Li4Ba2SrCaP4 (C2/m, No. 12), ε_[100] = -1.5%, uniaxial by PET-OMat-S (machine-learned potential) -> volume 23 Å³/atom
AgCuPdSn (Pmmm, No. 47) by rVV10 -> volume 17 Å³/atom
ZnInGaSe3Te (P1, No. 1), ε_[100] = +2.4%, uniaxial by DFT-PBEsol -> volume 27 Å³/atom
La2SnN2Se2 (I4/mmm) by PET-OMat-S+D3(BJ) (machine-learned potential) -> volume 20 Å³/atom
PdAuAgSn2 (P3m1, No. 156) by hybrid DFT (HSE06) -> volume 21 Å³/atom
ScBiSb2S3Te3 (Pm, No. 6) by r2SCAN+D3(BJ) -> volume 29 Å³/atom
CsRb2RhO4 (I-4m2, No. 119) by SevenNet-0 (machine-learned potential) -> volume 22 Å³/atom
MoGeO2 (P3m1, No. 156) by rev-vdW-DF2 -> volume 12 Å³/atom